Computed values

Ti7Pd9Sb9 (C2) | DFT (r2SCAN) (remark: the magnetic order is undecided) | magnetization M: 0.03 μ_B/atom
Pb4Cu2Se3S2 (P-3m1) | DFT (r2SCAN) | magnetization M: 0.00 μ_B/atom
N2 S1 Th2 (P-3m1) | hybrid DFT (HSE06) | magnetization M: 0.00 μ_B/atom
As8 Cd3 Si6 (P4_332) | r²SCAN+rVV10 | magnetization M: 0.00 μ_B/atom
As1 S1 Tm1 (Pnma) | r²SCAN+rVV10 (remark: 4f moments left out) | magnetization M: 0.00 μ_B/atom
intermetallic Sc4Rh3Ir (P4/mmm) | DFT (r2SCAN) | magnetization M: 0.00 μ_B/atom
intermetallic Ti4Os3 (R-3) | DFT (r2SCAN) | magnetization M: 0.00 μ_B/atom
MnP-type RuAs | DFT (r2SCAN) | magnetization M: 0.00 μ_B/atom
C1 I1 Y1 (P2_1/c) | r²SCAN+D4 | magnetization M: 0.00 μ_B/atom
CsTbO2 (cesium terbium oxide) (P6_3/mmc) | r²SCAN+rVV10 (remark: 4f moments left out) | magnetization M: 0.00 μ_B/atom
IrAlGe (F-43m) | DFT (r2SCAN) | magnetization M: 0.00 μ_B/atom
Ca3AsSe (P3m1) | DFT (r2SCAN) | magnetization M: 0.00 μ_B/atom
MgGa2O4 (magnesium gallium oxide) (Pnma) | DFT (r2SCAN) | magnetization M: 0.00 μ_B/atom
Ge2 Se2 Te1 (P4/nmm) | vdW-DF3-opt2 | magnetization M: 0.00 μ_B/atom
Cs3RbPb2Ge2 (cesium rubidium lead germanide) (C2) | DFT (r2SCAN) | magnetization M: 0.00 μ_B/atom
intermetallic PtTl (P6/mmm) | DFT (r2SCAN) | magnetization M: 0.00 μ_B/atom
As24 B22 Be1 Ge1 (P-42m) | r²SCAN+rVV10 | magnetization M: 0.00 μ_B/atom
intermetallic Mg2Hg (R-3m) | DFT (r2SCAN) | magnetization M: 0.00 μ_B/atom
MgCd2Sb2 (magnesium cadmium antimonide) (P4_2/nmc) | r²SCAN+rVV10 | magnetization M: 0.00 μ_B/atom
AgHgZn2 (Cmcm) | DFT (r2SCAN) | magnetization M: 0.00 μ_B/atom
HfW2N4 (hafnium tungsten nitride) (Pbcn) | DFT (r2SCAN) | magnetization M: 0.00 μ_B/atom
P4 Pd3 S2 (Pbca) | r²SCAN+rVV10 | magnetization M: 0.00 μ_B/atom
intermetallic CsSnBi (Cmc2_1) | DFT (r2SCAN) | magnetization M: 0.00 μ_B/atom
YAuO2 (yttrium gold oxide) (P2/c) | DFT (r2SCAN) | magnetization M: 0.00 μ_B/atom
ilmenite-type CdSnO3 | HSE06+D3 | magnetization M: 0.00 μ_B/atom
sillenite-type Bi12TiO20 | hybrid DFT (HSE06) | magnetization M: 0.00 μ_B/atom
Mg3Al2Sb4 (magnesium aluminum antimonide) (C2/c) | hybrid DFT (HSE06) | magnetization M: 0.00 μ_B/atom
B17 Mg3 N14 (P-6m2) | DFT (r2SCAN) | magnetization M: 0.00 μ_B/atom
Mg3BeS4 (P-43m) | HSEsol | magnetization M: 0.00 μ_B/atom
W3NiB3 (Cmcm) | DFT (r2SCAN) | magnetization M: 0.00 μ_B/atom
CsZnBiAs (cesium zinc bismuth arsenide) (I4/mmm) | r²SCAN+rVV10 | magnetization M: 0.00 μ_B/atom
KAgS (Pnma) | r²SCAN+rVV10 | magnetization M: 0.00 μ_B/atom